First-principles data

crystal, system, theory, remark, segregation energy from interstitial solution in bulk molybdenum (negative when the solute is bound) [eV]
C at the bcc Mo Σ9 (221)[11̄0] symmetric tilt GB, "Mo-site substitution, d = 2.6 Å from the GB plane, GB area per solute 0.89 nm²", r2SCAN, this method missed its lab check; the solute relaxes over 1 Å off that site, -1.43